Within MACE-MPA-0 (machine-learned potential), MoSi4C5 (P3m1) is found to have a lowest optical-branch frequency at the BZ center (negative for an imaginary mode) of 86.41 cm-1.
Within r2SCAN meta-GGA, ordered In0.5Ga0.5N (R3m) is found to have a lowest optical-branch frequency at the BZ center (negative for an imaginary mode) of 64.12 cm-1.
Within DFT (PBEsol), intermetallic LuScIn (P4/nmm) is found to have a lowest optical-branch frequency at the BZ center (negative for an imaginary mode) of 55.79 cm-1, a phonon-limited basal-plane resistivity at 300 K of 98.58 uOhm cm, a phonon-limited electrical resistivity ρc at 300 K of 192.9 uOhm cm, a λe-ph of 0.676 and an electronic mean free path at T = 300 K of 2.179 nm.
Within PET-MAD-S 1.6 (machine-learned potential), TlZnRhI6 (thallium zinc rhodium iodide) (P312) is found to have a lowest optical-branch frequency at the BZ center (negative for an imaginary mode) of 22.05 cm-1.
FeSi2 (P4/mmm) (+2% uniaxial strain along [001], other dimensions held) was studied in r2SCAN meta-GGA, where its lowest optical-branch frequency at the BZ center (negative for an imaginary mode) equals 235.3 cm-1.
CsAlSe3 (cesium aluminum selenide) (Cc) ((001)-plane biaxial strain: +1.6%) was studied in HSE06 hybrid DFT, where its lowest optical-branch frequency at the BZ center (negative for an imaginary mode) equals 18.64 cm-1.
Ag2PbO2 (silver lead oxide) (C2/c) (+2.4% equibiaxial strain in (010), other strain components zero) was studied in r2SCAN meta-GGA, where its lowest optical-branch frequency at the BZ center (negative for an imaginary mode) equals 37.51 cm-1, its average electronic part of the relative permittivity equals 6.556 and its orientationally averaged refractive index in the long-wavelength limit equals 2.561.
Within DFT (PBEsol), Ga4In2P3Sb3 (P3m1) is found to have a lowest optical-branch frequency at the BZ center (negative for an imaginary mode) of 29.10 cm-1.
Within r2SCAN meta-GGA, InB3SbAs3 (Pm) is found to have a lowest optical-branch frequency at the BZ center (negative for an imaginary mode) of 33.61 cm-1.
Within r2SCAN meta-GGA, intermetallic IrRhCdGa (F-43m) is found to have a lowest optical-branch frequency at the BZ center (negative for an imaginary mode) of 144.3 cm-1.
Within PET-OMat-S (machine-learned potential), Ca4N2ClI (P-6m2) (-1% uniaxial strain along [11-20]) is found to have a lowest optical-branch frequency at the BZ center (negative for an imaginary mode) of 60.54 cm-1.
Within HSE06 hybrid DFT, Mg2CdZnS4 (R3m) is found to have a lowest optical-branch frequency at the BZ center (negative for an imaginary mode) of 40.87 cm-1.
Pb5SSeTe3 (R3m) was studied in DFT (PBEsol), where its lowest optical-branch frequency at the BZ center (negative for an imaginary mode) equals 31.37 cm-1.
Within HSE06 hybrid DFT, AgEuTeF (P4/nmm) (in the unit cell of EuAgSeF) is found to have a lowest optical-branch frequency at the BZ center (negative for an imaginary mode) of 66.21 cm-1.
WZrSe2Te2 (P3m1) was studied in optB88-vdW, where its lowest optical-branch frequency at the BZ center (negative for an imaginary mode) equals 22.84 cm-1.
Within r2SCAN meta-GGA, Ga2In2SbAs3 (R3m) is found to have a lowest optical-branch frequency at the BZ center (negative for an imaginary mode) of 36.60 cm-1, an average κL at 300 K of 15.36 W/mK, a κL perpendicular to c at 300 K of 16.36 W/mK and an average κL at 300 K (isotopically pure) of 15.48 W/mK.